Compound, Space group, Case, Functional, Average DOS within approximately ±0.2 eV of the Fermi level [states/eV per atom]
(001)-oriented intermetallic W₂Mo surface, #69, 6.7 Å film, PW91, 0.931